bare Cu(111), reaction OctSH → SH* + C8H17* (OctSH = 1-octanethiol), 1.48 nm² cell
functional: r2SCAN+rVV10
Bader atomic charge of the Cu atom taking part in the reaction, at the transition state: 0.12 e
Bader atomic charge of the C atom taking part in the reaction, at the transition state: -0.06 e
Bader atomic charge of the S atom taking part in the reaction, at the transition state: -0.32 e